{"compound": "L12 Pt3Fe", "method": "MVS", "remark": "not the ground state", "DOS near E_F (about ±0.2 eV) [states/eV per atom]": 0.587, "⟨v_F⟩ [10⁵ m/s]": 4.589, "electron spin polarization in an energy window around E_F [%]": -54.46, "largest atomic spin magnetic moment [μB]": 3.518, "measured": "ordered moment = 3.3 μB (for Fe)"}